Simulation summary

Within RPBE on r2SCAN geometries, solute Sb atoms in TaC [Fm-3m] (chemical-potential range limited by precipitation of the pure elements or by vacancies forming spontaneously, without other compounds as competing phases) (remark: the same calculation in r2SCAN missed its lab check; may not be converged with the cell's size; this route is in doubt) is found to have an equilibrium activation energy of diffusion by C vacancies, from its most stable site (Ta-rich) of 5.76 eV and an equilibrium activation energy of diffusion by C vacancies, from its most stable site (C-rich) of 7.00 eV.